First-principles data

Task: estimate the r2SCAN result for CaFeB4 [Cmmm].
Answer: net moment 0.00 μB per atom

Q: What does r2SCAN give for CuMgF6 [R-3]?
A: The net moment is 0.00 μB per atom.

Task: estimate the r2SCAN+U result for SrCrF6 [C2/m].
Answer: net moment 0.25 μB per atom

Q: What does r2SCAN give for TiV5 [C2/m]?
A: The net moment is 0.00 μB per atom.

Task: estimate the r2SCAN+U+rVV10 result for CsLiMnCl4 [P21/m].
Answer: net moment 0.00 μB per atom

Task: estimate the r2SCAN+rVV10 result for Cr2Se2BrCl [Pmm2].
Answer: net moment 1.00 μB per atom

Task: estimate the r2SCAN result for Hf6MnSe2 [P-62m].
Answer: net moment 0.23 μB per atom

Q: What does r2SCAN give for BaSrZn [P4/mmm]?
A: The net moment is 0.00 μB per atom.

Q: What does r2SCAN give for FeCu4Al5 [P4/mmm]?
A: The net moment is 0.00 μB per atom.

Q: What does r2SCAN give for LaZrSn [I4/mmm]?
A: The net moment is 0.61 μB per atom.

Task: estimate the r2SCAN+U result for CsMo(SO4)2 [P-3].
Answer: net moment 0.25 μB per atom

Q: What does r2SCAN give for ScZrTi [P-6m2]?
A: The net moment is 0.16 μB per atom.

Task: estimate the r2SCAN+rVV10 result for U2SeS3 [R-3m].
Answer: net moment 0.67 μB per atom

Task: estimate the r2SCAN result for CoRh5Ir6 [Immm].
Answer: net moment 0.00 μB per atom

Task: estimate the r2SCAN result for Zr5TiZn6 [Cmmm].
Answer: net moment 0.00 μB per atom

Q: What does r2SCAN give for ScCoSb [F-43m]?
A: The net moment is 0.00 μB per atom.

Task: estimate the r2SCAN+rVV10 result for Fr4RuO4 [I4/m].
Answer: net moment 0.00 μB per atom

Task: estimate the r2SCAN result for SrY2CrN4 [Cmcm].
Answer: net moment 0.00 μB per atom

Task: estimate the r2SCAN result for ScFe2GeC [Cmcm].
Answer: net moment 0.00 μB per atom

Task: estimate the r2SCAN result for AcCoIO6 [P312].
Answer: net moment 0.00 μB per atom

Task: estimate the r2SCAN result for Ta2Ru3Ge [P4/mmm].
Answer: net moment 0.00 μB per atom

Task: estimate the r2SCAN result for K2LiPdF6 [I4/mmm].
Answer: net moment 0.00 μB per atom

Task: estimate the r2SCAN result for LaCu2PuO2Te2 [P4mm].
Answer: net moment 0.00 μB per atom

Task: estimate the r2SCAN+U result for Ba2YMoO6 [P21/c].
Answer: net moment 0.10 μB per atom